First-principles data

At the r2SCAN+rVV10 level, a neutral Pd vacancy (site 1 of 4) in BiPd9Nb2 in P4/mmm (24 atoms per supercell) shows a density of states within about 0.4 eV of the Fermi level of 0.618 states/eV per atom.
At the DFT (r2SCAN) level, TlAlGa6La8 in Fmm2 shows a density of states within about 0.4 eV of the Fermi level of 0.909 states/eV per atom and an energy of mixing from La4Ga3Al and La4Ga3Tl in the Pmm2 structure of 0.822 meV/atom.
According to OFR2, Sc2Te5S in Cm (remark: doubtful) has a density of states within about 0.4 eV of the Fermi level of 0.273 states/eV per atom.
According to hybrid DFT (HSE06), Ru substituting for Rh in CaRhGe2 in C2/m (1 in 8) has a density of states within about 0.4 eV of the Fermi level of 0.412 states/eV per atom.
At the DFT-PBEsol level, Cu on the Pt site in GaPtGe in F-43m (site fraction 1/8) shows a density of states within about 0.4 eV of the Fermi level of 0.297 states/eV per atom.
According to DFT-PBEsol, Zn2AgMg4Sr in R-3m has a density of states within about 0.4 eV of the Fermi level of 0.427 states/eV per atom.
According to DFT (r2SCAN), Na on the Pd site (site 1 of 2) in α-Pd3Nb (site fraction 1/27) has a density of states within about 0.4 eV of the Fermi level of 0.494 states/eV per atom.
According to r2SCAN+rVV10, Li on the Cu site in CuPdPtCo in P4mm (site fraction 1/8) has a density of states within about 0.4 eV of the Fermi level of 0.711 states/eV per atom, a spin polarisation near the Fermi level of -53.98 %, a net spin moment of the cell of 21.04 μB and a largest spin moment on one atom of 2.249 μB.
According to r2SCAN+SOC, Zr on the Sc site in Zn4ScLa3 in P4/mmm (site fraction 1/4) has a density of states within about 0.4 eV of the Fermi level of 0.921 states/eV per atom.
At the BEEF-vdW level, Pt3Co in Pm-3m shows a density of states within about 0.4 eV of the Fermi level of 1.295 states/eV per atom, a spin polarisation near the Fermi level of -42.45 % and a largest spin moment on one atom of 1.993 μB. As measured, Pt3Co (Pm-3m) has an ordered moment of 1.64 μB (Cu3Au type, for Co, atomically ordered).
At the DFT-PBEsol level, In on the Ge site in NiCaGe in P4/nmm (site fraction 1/8) shows a density of states within about 0.4 eV of the Fermi level of 0.697 states/eV per atom.
At the SOGGA11 level, 1T-PtTe2 (remark: doubtful: it relaxed to a cell whose proportions differ from the given one's by over 8%) shows a density of states within about 0.4 eV of the Fermi level of 0.427 states/eV per atom.
At the DFT (LDA) level, Co4Ni2Cu in P3m1 shows a density of states within about 0.4 eV of the Fermi level of 1.127 states/eV per atom, a spin polarisation near the Fermi level of -44.18 % and a largest spin moment on one atom of 1.572 μB.
According to OFR2, neutral interstitial Si in In3NiY3Si2 in P31m (27 atoms per supercell) has a density of states within about 0.4 eV of the Fermi level of 0.468 states/eV per atom.
According to r2SCAN+rVV10, neutral antisite Sn on the Pt sublattice in Pt2SnNbS8 in C2/m (24 atoms per supercell) (remark: doubtful: the cells may differ in a second way, such as a distortion that only some of them made, so their differences needn't come from the stated change) has a density of states within about 0.4 eV of the Fermi level of 0.191 states/eV per atom.
According to r2SCAN+SOC, ZnZr8N4 in P-1 has a density of states within about 0.4 eV of the Fermi level of 0.540 states/eV per atom.
According to optB88-vdW, ZnRhSc2 in Fm-3m has a density of states within about 0.4 eV of the Fermi level of 0.659 states/eV per atom.
At the rVV10 level, Pd4Mg3Sb in R-3m shows a density of states within about 0.4 eV of the Fermi level of 0.320 states/eV per atom.
At the rev-vdW-DF2 level, W substituting for Ta (site 2 of 4) in Ta4Nb4CN3 in P3m1 (1 in 16) shows a density of states within about 0.4 eV of the Fermi level of 0.409 states/eV per atom.
According to DFT-PBEsol, K on the Ba site in GaSrBa2 in P4/mmm (site fraction 1/16) has a density of states within about 0.4 eV of the Fermi level of 1.027 states/eV per atom.
According to DFT-PBEsol, CuPdTi4 in P2/m (remark: doubtful: it relaxed to a cell whose proportions differ from the given one's by over 8%) has a density of states within about 0.4 eV of the Fermi level of 0.739 states/eV per atom.
According to MS-B86bl, neutral antisite Sn on the Ag sublattice in SnAuAg in F-43m (24 atoms per supercell) has a density of states within about 0.4 eV of the Fermi level of 0.358 states/eV per atom.
According to DFT (r2SCAN), BaAuGa in P213 has a density of states within about 0.4 eV of the Fermi level of 0.372 states/eV per atom.
According to optPBE-vdW, La3GeS2 in P-3m1 has a density of states within about 0.4 eV of the Fermi level of 0.551 states/eV per atom.
According to DFT (r2SCAN), Ni substituting for Cu in CaCuSn in P4/nmm (1 in 8) has a density of states within about 0.4 eV of the Fermi level of 0.495 states/eV per atom.
At the r2SCAN+rVV10 level, Pb on the In site in InAgYCa in F-43m (site fraction 1/8) shows a density of states within about 0.4 eV of the Fermi level of 0.456 states/eV per atom.
At the DFT (r2SCAN) level, W10Nb4MoTa in Amm2 shows a density of states within about 0.4 eV of the Fermi level of 0.447 states/eV per atom and an energy of mixing from TaNb2W5 and MoNb2W5 in the Cmcm structure of -0.627 meV/atom.
According to OFR2, Li on the Cu site (site 6 of 7) in Cu7Pt5 in P3m1 (x_Li = 4.76%) has a density of states within about 0.4 eV of the Fermi level of 0.519 states/eV per atom.
At the DFT-PBEsol level, Ca2Pt2SiGe5 in Amm2 shows a density of states within about 0.4 eV of the Fermi level of 0.314 states/eV per atom.
According to DFT (r2SCAN), a neutral Ni vacancy (next to 3 Mo, 2 Ni and 5 Si) in Ni2MoSi3 in Pmc21 (24 atoms per supercell) has a density of states within about 0.4 eV of the Fermi level of 0.274 states/eV per atom.
According to DFT (r2SCAN), Ge substituting for Sb in Ti6CSb in R-3 (1 in 4) has a density of states within about 0.4 eV of the Fermi level of 0.722 states/eV per atom.
At the DFT-PBEsol level, Fe on the Cu site (site 1 of 2) in InCu6Ag in P-6m2 (site fraction 1/18) shows a density of states within about 0.4 eV of the Fermi level of 0.373 states/eV per atom, a spin polarisation near the Fermi level of -27.86 %, a net spin moment of the cell of 2.909 μB and a largest spin moment on one atom of 2.691 μB.